DFT results

When In₂H₂SeS (space group P1̄, no. 2) (2 + 2 superlattice) is calculated with rSCAN, the hole effective mass m_h* harmonically averaged over directions is 2.305 mₑ.
We ran SCAN on Ca2ZnCdP2 (space group Cm) (1 + 1 superlattice) and found that its hole effective mass m_h* harmonically averaged over directions is 0.803 mₑ.
We ran WC on Ag₂InGaO₄ (space group P2/m, no. 10) (1 + 1 superlattice) and found that its hole effective mass m_h* harmonically averaged over directions is 0.716 mₑ.
We ran DFT-PBEsol on LiIn₂AsS₂ (space group I4̄m2, no. 119) and found that its hole effective mass m_h* harmonically averaged over directions is 0.259 mₑ and its median photon energy hν for optical transitions is 4.454 eV.
We ran DFT-PBEsol on Mg₂Zn₂SSe₃ (space group Fmm2, no. 42) (3 + 3 superlattice) and found that its hole effective mass m_h* harmonically averaged over directions is 0.482 mₑ.
We ran mBEEF on Sr₄BiSbBr₂ (space group P2/m, no. 10) (1 + 1 superlattice) and found that its hole effective mass m_h* harmonically averaged over directions is 0.561 mₑ.
When In₃GaTeSeS₂ (space group Pm, no. 6) (1 + 1 superlattice) is calculated with MS0, the hole effective mass m_h* harmonically averaged over directions is 0.473 mₑ.
When PNBr₂ (space group Cmc2₁, no. 36) is calculated with r2SCAN+D3(BJ), the hole effective mass m_h* harmonically averaged over directions is 1.800 mₑ.
When chalcopyrite-type CuPN₂ is calculated with DFT-HSE06, the hole effective mass m_h* harmonically averaged over directions is 1.614 mₑ.
We ran DFT-HSE06 on orthorhombic perovskite RbNbO₃ (remark: doubtful) and found that its hole effective mass m_h* harmonically averaged over directions is 1.629 mₑ.
When Mg₂ZrTiO₆ (space group R3, no. 146) (1 + 1 superlattice) is calculated with SCAN (remark: doubtful), the hole effective mass m_h* harmonically averaged over directions is 2.996 mₑ.
We ran SOGGA on MgCdS₂ (space group I4̄2d, no. 122) and found that its hole effective mass m_h* harmonically averaged over directions is 0.499 mₑ.